Computed values

CaCu3SiGe3O12 [R-3] | r2SCAN+rVV10 | largest local spin magnetic moment μ_spin 0.686 μB | enthalpy of mixing ΔH_mix from the Im-3 end members CaCu3Ge4O12 and CaCu3Si4O12 5.782 meV atom⁻¹